Simulation summary

## aqueous [TeOF(OH)2]⁻, seesaw, singlet
B3LYP-D4/C-PCM with no outer waters results
O–H bond length of the H with the most positive partial charge: 0.974 Å
zero-point energy: 77.1 kJ mol⁻¹
CN(Te): 4

## aqueous-phase [Sn(C₃H₂O₄)(OH)₃(H₂O)]−, distorted octahedral, singlet, ligand bound by 2 carboxyl O; ligand, in any protonation state: malonate
B3LYP-D4/C-PCM with no outer waters results
O–H bond length of the H with the most positive partial charge: 0.973 Å
zero-point energy: 307.9 kJ mol⁻¹
CN(Sn): 6

## water-solvated [Co(C₈H₄O₄)(H₂O)₅] complex, octahedral, quartet, ligand bound by 1 carboxyl O; ligand, in any protonation state: phthalate
B3LYP-D4/C-PCM with no outer waters results
O–H bond length of the H with the most positive partial charge: 0.971 Å
zero-point energy: 604.9 kJ mol⁻¹
CN(Co): 6

## aqueous species VO(C₆H₅O₂)₂(H₂O)₂⁺, distorted octahedral, singlet, ligand bound by 2 phenolic O and 1 phenolic OH, protonated at coordinated phenolic O and phenolic O; ligand, in any protonation state: catecholate
B3LYP-D4/C-PCM with no outer waters results
O–H bond length of the H with the most positive partial charge: 0.973 Å
zero-point energy: 664.5 kJ mol⁻¹
CN(V): 6

## [Ru(C₃H₂O₄)₂(H₂O)₂]²⁻(aq), octahedral, singlet, ligand bound by 4 carboxyl O; ligand, in any protonation state: malonate
B3LYP-D4/C-PCM with no outer waters results
O–H bond length of the H with the most positive partial charge: 0.971 Å
zero-point energy: 418.5 kJ mol⁻¹
CN(Ru): 6

## aqueous [V(C2H5O7P2)(OH)(H2O)3]⁻, octahedral, triplet, ligand bound by 2 phosphoryl O, protonated at alcohol O and phosphoryl O; ligand, in any protonation state: 1-hydroxyethane-1,1-diphosphonate
B3LYP-D4/C-PCM with no outer waters results
O–H bond length of the H with the most positive partial charge: 0.971 Å
zero-point energy: 487.5 kJ mol⁻¹
CN(V): 6

## aqueous-phase [MoO₂(C₆H₄O₂)(C₆H₅O₂)(H₂O)]−, distorted octahedral, singlet, ligand bound by 3 phenolic O, protonated at phenolic O; ligand, in any protonation state: catecholate
B3LYP-D4/C-PCM with no outer waters results
O–H bond length of the H with the most positive partial charge: 0.970 Å
zero-point energy: 569.7 kJ mol⁻¹
CN(Mo): 6

## aqueous species Y(NO₃)(OH)(H₂O)₅⁺, distorted dodecahedral, singlet, ligand bound by 2 O; ligand, in any protonation state: nitrate
B3LYP-D4/C-PCM with no outer waters results
O–H bond length of the H with the most positive partial charge: 0.970 Å
zero-point energy: 384.8 kJ mol⁻¹
CN(Y): 8